First-principles data

ordered KIn₀.₅Al₀.₅Se₂ in I4̄ / r2SCAN+rVV10 / minimum aluminum–selenium bond distance d_min 2.39 angstrom / minimum indium–selenium bond distance d_min 2.59 angstrom / minimum potassium–selenium bond distance d_min 3.20 angstrom